GeBiInTe4 (No. 3); PET-OMAD-S (machine-learned potential); E_form: -0.11 eV/atom
WHfO5 (No. 7); GGA-PBE; E_form: -2.66 eV/atom
CuSc2GeN4 (No. 187); PET-OMAD-S (machine-learned potential); E_form: -0.62 eV/atom
Ti3Si3C5 (No. 8); GGA-PBE (remark: doubtful: it includes the strain energy of another functional's geometry); E_form: -0.05 eV/atom
SbBP2 (No. 156); GGA-PBE; E_form: 0.22 eV/atom
GeSi3O8 (No. 150); SevenNet-0+D3(BJ) (machine-learned potential); E_form: -2.54 eV/atom
MoSSe (No. 187); GGA-PBE (remark: doubtful: it includes the strain energy of another functional's geometry); E_form: -0.75 eV/atom
VTaTiSi6 (No. 3); GGA-PBEsol; E_form: -0.61 eV/atom